Computed values

Formula & Space group & Theory & Result \\
\hline
Cr$_{2}$Ni$_{9}$Sn & P4/mmm & r2SCAN & N_3d(E$_{F}$) of Cr in states/(eV·Cr atom) 1.28; N_3d(E$_{F}$) of Ni in states/(eV·Ni atom) 0.93; N_5s(E$_{F}$) of Sn in states/(eV·Sn atom) 0.032; N_5p(E$_{F}$) of Sn in states/(eV·Sn atom) 0.19 \\
Sr$_{6}$Co$_{2}$RuO$_{12}$ & C2/m & r²SCAN+U & μ$_{0M}$ 0.25 T; P(E$_{F}$) 100 % \\
C$_{13}$H$_{11}$N$_{3}$O$_{5}$ & P2$_{1}$ & r²SCAN+rVV10 & formation energy relative to the convex hull 370 meV/atom; cohesion energy 5.01 eV atom⁻¹; crystallographic density D$_{x}$ 1.60 g/cm3 \\
Sr2GeSe4 & P21/m & r²SCAN+rVV10 & DOS effective mass m$_{d}$* of the conduction band 0.91 m0; effective density of states in the conduction band at 300 K 2.2e+19 cm⁻³; energy offset of the second conduction band from the first 0.21 eV; effective mass of a hole (m*$_{h}$) 0.61 m0; hole density-of-states effective mass 0.99 m0; valence-band effective DOS at 300 K 2.5e+19 cm⁻³ \\